DFT results

At the ωB97X-D3(BJ) level, the gas-phase reaction of CuI with NH3 giving the oxidative-addition product CuH(NH2)I (remark: a species has a lower, rearranged form; a species is a high-lying triplet, not what would really form) shows a Hirshfeld charge on Cu in the product of 0.42 e.
At the ωB97X-D3(BJ) level, the gas-phase reaction of CuCl with N2H4 giving the oxidative-addition product Cu(NH2)2Cl (remark: spin-contaminated) shows a Hirshfeld charge on Cu in the product of 0.50 e.